Computed values

With r²SCAN, we obtain for Ca2NiAl3 in P63/mmc (remark: metallic, and in good metals electrons carry most of the heat) a Pugh's ductility index (B/G) of 1.47, a longitudinal wave speed cL of 6.48 km s⁻¹, a speed of sound (transverse waves) of 3.87 km s⁻¹, a vm of 4.28 km s⁻¹, a θD of 475 K and an amorphous limit of the lattice thermal conductivity of 1.1 W/(m·K). With r²SCAN, we obtain for monoclinic NiRu3P8 in P2/m, #10 (remark: metallic, and in good metals electrons carry most of the heat) a Pugh's ductility index (B/G) of 1.49, a longitudinal wave speed cL of 7.69 km s⁻¹, a speed of sound (transverse waves) of 4.57 km s⁻¹, a vm of 5.06 km s⁻¹, a θD of 620 K and an amorphous limit of the lattice thermal conductivity of 1.6 W/(m·K). With r²SCAN+U, we obtain for Cu2Mn3Sn(PO4)6 in P1 a Pugh's ductility index (B/G) of 2.64, a longitudinal wave speed cL of 6.99 km s⁻¹, a speed of sound (transverse waves) of 3.50 km s⁻¹, a vm of 3.93 km s⁻¹, a θD of 511 K and an amorphous limit of the lattice thermal conductivity of 1.5 W/(m·K). With r²SCAN, we obtain for cubic ScRuAl3 in Pm-3m, #221 (remark: metallic, and in good metals electrons carry most of the heat) a Pugh's ductility index (B/G) of 1.63, a longitudinal wave speed cL of 7.13 km s⁻¹, a speed of sound (transverse waves) of 4.14 km s⁻¹, a vm of 4.59 km s⁻¹, a θD of 541 K and an amorphous limit of the lattice thermal conductivity of 1.3 W/(m·K).